Calculations on the etch step *Ti + *OH + HCl(g) → *Ti-Cl + H2O(g) (HCl turning OH into H2O, with its Cl going to Ti; once the site has reacted with 1 HCl) on bare tetragonal SrTiO3(001), TiO2-ended (1.21 nm² cell) with rev-vdW-DF2//r2SCAN+rVV10 (remark: not checked against measurements; a barrierless path may exist; the barrier may be largely the molecule's release from another site) yield an Ea from the adsorbed state of 0.39 eV, an ETS relative to the separated reactants of -0.42 eV and an energy barrier of the back reaction from the adsorbed products of 0.44 eV.
With r2SCAN + T-matrix and Boltzmann transport, we obtain for Zn on Si's site in 3C-SiC (F-43m) (charge -2, no free-carrier scattering) (remark: this method missed its lab check on dopants that give free carriers; the defect's scattering is probably a little low; may not be converged in the phonon mesh) a threshold defect concentration (10% decrease in lattice thermal conductivity κ_lat, 300 K) of 3.4e+18 cm^-3 and a threshold defect concentration (50% decrease in lattice thermal conductivity κ_lat, 300 K) of 9e+19 cm^-3.
Calculations on an In atom (bonded to 5 O and 1 H; to 6 O without the defect; 2.27 Å from the defect) at an O vacancy holding two H (charge +2; as one H on metal and a hydroxyl; the missing O was bonded to 2 In and 1 Ga; nearest metals Ga at 1.9 Å, In at 2.0 Å, In at 2.3 Å, Ga at 3.3 Å and Zn at 3.6 Å) in amorphous InGaZnO4 (cooled at 3 K/ps) with HSE06 on r2SCAN geometries (remark: such values missed their lab check, which had only other elements; a learned potential made the glass) yield a C_Q (e²qQ/h) of ¹¹⁵In of 268 MHz.
Calculations on the Si_In–H_i center in bixbyite In2O3 (No. 206) (charge +2, C1 symmetry, local vibrational mode: the 4th highest of 7, mainly a stretch of O-Si) with r2SCAN (remark: its lab check passed, but had no case like this) yield an isotopic shift Δν in the harmonic approximation (³⁰Si relative to ²⁸Si at the Si atom of the defect) of -9.6 cm^-1 and a Δω_harm (¹⁶O → ¹⁸O at an O site 1.67 Å from the defect Si) of -24.8 cm^-1.